Calculated properties

r2SCAN+rVV10 predicts that PtNi3Al4 [P4/mmm] has a density of states within about 0.2 eV of the Fermi level of 0.398 states/eV per atom.